Simulation summary

Formula  Symmetry  System  Functional  Remark  Mean electron mass [m_e]
MgGe3O7  C2  -  PBEsol  -  0.30
WMo2S6  P3m1, trigonal  +2% [11-20] uniaxial strain  PBEsol  doubtful  0.65
ordered SrHf0.5Zr0.5O3  I4/m, tetragonal  -  PBEsol  -  0.66
In2PO5  P-1  -1.5% biaxial strain in the (001) plane  PBEsol  -  0.63